Calculated properties

Calculations on strontium (Sr) (No. 166) with r2SCAN yield a nearest-neighbour Sr–Sr distance of 4.29 angstrom.
Calculations on NiIrSn₂ (No. 164) with r2SCAN yield a nearest-neighbour bond length d(Ni–Sn) of 2.64 angstrom and a nearest-neighbour bond length d(Ni–Ir) of 2.65 angstrom.
With r2SCAN, we obtain for K2B12H12 (Fm-3) a nearest-neighbour bond length d(B–H) of 1.20 angstrom and a nearest-neighbour bond length d(K–H) of 2.88 angstrom.
With r2SCAN, we obtain for Li₂Cd₂O₃ (No. 12) a nearest-neighbour bond length d(Li–O) of 1.90 angstrom and a nearest-neighbour bond length d(Cd–O) of 2.25 angstrom.
Calculations on Ba₄Zn₂Si₂₁ (No. 40) with r2SCAN yield a nearest-neighbour Si–Si distance of 2.32 angstrom, a nearest-neighbour bond length d(Zn–Si) of 2.44 angstrom and a nearest-neighbour bond length d(Ba–Si) of 3.32 angstrom.
With r2SCAN+rVV10, we obtain for Ag(HF₂)₂F₂ (No. 12) a nearest-neighbour bond length d(H–F) of 1.14 angstrom and a nearest-neighbour bond length d(Ag–F) of 1.88 angstrom.
Calculations on Sr₂Pd₄ZnSn₃ (No. 115) with r2SCAN yield a nearest-neighbour bond length d(Pd–Sn) of 2.64 angstrom, a nearest-neighbour bond length d(Pd–Zn) of 2.64 angstrom and a nearest-neighbour bond length d(Sr–Pd) of 3.50 angstrom.
With r2SCAN, we obtain for Sr₂PtAg₂ (No. 63) a nearest-neighbour bond length d(Pt–Ag) of 2.77 angstrom and a nearest-neighbour bond length d(Sr–Pt) of 3.11 angstrom.
With r2SCAN+rVV10, we obtain for C₁₆H₁₈O₂ (No. 14) a nearest-neighbour bond length d(C–H) of 1.08 angstrom, a nearest-neighbour bond length d(C–O) of 1.36 angstrom and a nearest-neighbour C–C distance of 1.39 angstrom.
With r2SCAN+rVV10, we obtain for Ca₂Sb (No. 139) a nearest-neighbour bond length d(Ca–Sb) of 3.15 angstrom.
Calculations on InTaF₆ (No. 166) with r2SCAN yield a nearest-neighbour bond length d(Ta–F) of 1.91 angstrom and a nearest-neighbour bond length d(In–F) of 2.91 angstrom.
With r2SCAN+rVV10, we obtain for C16H15N3O6 (P1) a nearest-neighbour bond length d(H–O) of 0.97 angstrom, a nearest-neighbour bond length d(H–N) of 1.02 angstrom, a nearest-neighbour bond length d(C–H) of 1.08 angstrom, a nearest-neighbour bond length d(C–O) of 1.22 angstrom, a nearest-neighbour bond length d(O–N) of 1.24 angstrom and a nearest-neighbour bond length d(C–N) of 1.32 angstrom.
Calculations on Y6Co2Ga (Immm) with r2SCAN yield a nearest-neighbour Co–Co distance of 2.16 angstrom, a nearest-neighbour bond length d(Y–Co) of 2.82 angstrom and a nearest-neighbour bond length d(Y–Ga) of 2.99 angstrom.
Calculations on CoNb₃Te₆ (No. 182) with r2SCAN yield a nearest-neighbour bond length d(Co–Te) of 2.70 angstrom and a nearest-neighbour bond length d(Nb–Te) of 2.80 angstrom.
With r2SCAN, we obtain for iron arsenide (FeAs) (No. 194) a nearest-neighbour bond length d(Fe–As) of 2.49 angstrom.
Calculations on Y3AsO6 (Cmc21) with r2SCAN yield a nearest-neighbour bond length d(As–O) of 1.79 angstrom and a nearest-neighbour bond length d(Y–O) of 2.14 angstrom.